| Formula | Space group | Case | Functional | Remark | Result |
|---|---|---|---|---|---|
| BaBiBO4 | C2/m | - | PBEsol | - | elastic Debye temperature θD 269.8 K |
| NaAgPtCl6 | P312 | - | PBEsol | - | volume 24.9 A^3/atom |
| rhombohedral CrMoSi3C5 | R3m | - | HSE06 | - | N(E) within ~0.2 eV of EF 0.093 states/eV per atom; spin polarization near EF 12.36 %; maximum atom-resolved spin moment 2.143 Bohr magnetons |
| cubic ZrZn2Ga | Fm-3m | - | HISS+SOC | - | N(E) within ~0.2 eV of EF 0.514 states/eV per atom; average band velocity magnitude at EF 7.039 10⁵ m/s |
| cubic MoAu2 | Fd-3m | - | EAM (force field) | without LO-TO splitting | highest-frequency Γ mode without LO–TO splitting 226 cm-1 |
| cubic MnCo2Ge | Fm-3m | +1.6% strain along the [111] axis, no transverse cell relaxation | r2SCAN | without LO-TO splitting | highest-frequency Γ mode without LO–TO splitting 279 cm-1 |
| monoclinic MnFePt4Ni4 | P2/m | - | HSE06 | not the ground state | volume 13.6 A^3/atom |
| monoclinic Sr2ZrTiO6 | C2/m | biaxially strained by -0.8% in the (001) plane | MACE-MPA-0+D3(BJ) (machine-learned potential) | - | energy relative to the unstrained structure 1.545 meV atom⁻¹; average in-plane stress (tensile positive) -2.392 GPa |